Calculated properties

LuPb2 (space group #139), (1 0 0) facet, 7.7 Å slab | MS0 (remark: doubtful: it includes the strain energy of another functional's geometry) | γ_surf: 0.9 J/m²
Pt8Ni (space group #139), (1 0 0) facet, 16.5 Å slab | SevenNet-0 (machine-learned potential) | γ_surf: 1.8 J/m²
LaNiCuAl2 (space group #129), (1 0 0) facet, 10.6 Å slab | DFT (PBEsol) | γ_surf: 1.4 J/m²
Nb2FePd (space group #123), (1 1 0) facet, 6.0 Å slab | DFT (PBEsol) | γ_surf: 2.3 J/m²
ZnVO3 (space group P-1), (001) surface, 10.0 Å film | vdW-DF-C09 (remark: doubtful: it includes the strain energy of another functional's geometry) | γ_surf: 0.7 J/m²
LaRhNP (space group P4/nmm), (100) surface, 7.8 Å film | HSE06 hybrid DFT (remark: doubtful: it includes the strain energy of another functional's geometry) | γ_surf: 1.4 J/m²
CdZnS2 (space group Cm), (010) surface, 7.9 Å film | r2SCAN meta-GGA | γ_surf: 0.5 J/m²
Cs2ZrCl4Br2 (space group #12), (0 0 1) facet, 12.2 Å slab | HSEsol (remark: doubtful: it includes the strain energy of another functional's geometry) | γ_surf: 0.0 J/m²
Ti4TaAl5 (space group #10), (1 1 0) facet, 5.2 Å slab | HSE06 hybrid DFT (remark: doubtful: it includes the strain energy of another functional's geometry) | γ_surf: 2.3 J/m²
BaSrPtSi (space group #160), (11-20) facet, 10.7 Å slab | r2SCAN meta-GGA | γ_surf: 0.6 J/m²
SrAsH (space group #11), (1 1 0) facet, 12.6 Å slab | BEEF-vdW (remark: doubtful: it includes the strain energy of another functional's geometry) | γ_surf: 0.4 J/m²
Sc3Ga4Ge2 (space group #189), (10-10) facet, 5.9 Å slab | HSE06 hybrid DFT (remark: doubtful: it includes the strain energy of another functional's geometry) | γ_surf: 0.9 J/m²
Nb2MoNi (space group P4/mmm), (110) surface, 4.5 Å film | HSE06 hybrid DFT (remark: doubtful: it includes the strain energy of another functional's geometry) | γ_surf: 2.3 J/m²
CaLa2Zn (space group #99), (1 1 0) facet, 5.2 Å slab | PET-MAD-S 1.6 (machine-learned potential) | γ_surf: 0.7 J/m²
SrAgCu (space group #119), (1 0 0) facet, 8.5 Å slab | r2SCAN meta-GGA | γ_surf: 0.8 J/m²
Pd2B (space group Pnnm), (010) surface, 7.6 Å film | r²SCAN+SOC (remark: doubtful: it includes the strain energy of another functional's geometry) | γ_surf: 1.7 J/m²